Computed values

crystal & space group & functional & result \\
\hline
SrBi2O4 & I4/mmm & r2SCAN+rVV10 & formation enthalpy -1.8 eV/atom \\
rhombohedral CaMg₂Ni₉ & R3̄m & r2SCAN meta-GGA & crystallographic density D_x 6.54 g cm⁻³; decomposition energy (negative if stable) -4 meV/atom; cohesive energy 4.07 eV/atom; DOS(E_F) 0.75 per eV per atom \\